Simulation summary

crystal & symmetry & case & method & remark & quadrupole coupling eQVzz/h of ⁷³Ge [MHz] & field-gradient asymmetry η & net spin on the atom (in its Voronoi cell) [electrons] & net s spin on the atom (in its PAW sphere) [electrons] & net p spin on the atom (in its PAW sphere) [electrons] & net d spin on the atom (in its PAW sphere) [electrons] \\
\hline
rutile GeO$_{2}$ & P4$_{2}$/mnm, #136 & $\mathrm{Ga_{Ge}}$-$\mathrm{V_{O}}$ pair, charge 0, spin 1/2, about Cs symmetry, nucleus: Ge with 5 O at 1.79 to 1.85 Å, 3.63 Å from the atom with the most spin & HSE & this charge is never the stable one & -25.4 & 0.67 & 0.063 & 0.005 & 0.007 & 0.004 \\